ωB97M-V/SMD//B3LYP-D4 predicts that the second transition state in the aqueous cleavage of the Ti-O bond of Ti(OH)3-OTi(OH)3 (a cluster model of TiO2) by H2O2 (keeping its O-O bond) (3 further explicit waters, etchant at 1 mol/L, a path on which the metal first binds the new group; at this point: 2 H transfers) has a Ti-O Wiberg bond order (bond to the leaving group) of 0.83, an intrinsic atomic orbital charge on the central Ti of 1.51 e and an intrinsic atomic orbital charge on the leaving O of -0.76 e.
ωB97M-V/SMD//B3LYP-D4 gives the first transition state in the aqueous cleavage of the Ti-O bond of TiF3-OTi(OH)3 (a cluster model of TiO2) by F⁻ (3 further explicit waters, etchant at 1 mol/L, a path on which the metal first binds the new group; at this point: Ti-F forms and H transfer) a Ti-O Wiberg bond order (bond to the leaving group) of 1.01, an intrinsic atomic orbital charge on the central Ti of 1.62 e, an intrinsic atomic orbital charge on the leaving O of -0.75 e and a Ti-F Wiberg bond order (forming bond) of 0.06.